Computed values

quadruple perovskite Mn₄Cu₃LaO₁₂ by r²SCAN => theoretical density 6.34 g cm⁻³, energy relative to competing phases -5 meV atom⁻¹, cohesive energy 5.04 eV per atom, DOS(EF) 0.20 per eV per atom
GaHgCl₄ (space group No. 2) by PBE+D3 => theoretical density 4.19 g cm⁻³
Ti2PTe2 (space group R-3m) by r²SCAN+rVV10 => theoretical density 5.73 g cm⁻³, energy relative to competing phases -11 meV atom⁻¹, cohesive energy 4.72 eV per atom, DOS(EF) 0.40 per eV per atom
SrLu2MgO5 (space group Cmcm) by r²SCAN => theoretical density 7.61 g cm⁻³, cohesive energy 6.35 eV per atom